Cd2 Cu1 O8 Zn5 (space group P3m1) by PBEsol → DOS within ~0.4 eV of E_F 0.215 states/eV per atom, spin polarisation near the Fermi level -25.13 %, highest spin magnetic moment among all atomic sites 0.279 μ_B
Pt2 Se3 Te1 (space group P2/m), biaxially strained by +1% in the (001) plane by PBE+D3(BJ) (remark: doubtful) → DOS within ~0.4 eV of E_F 0.292 states/eV per atom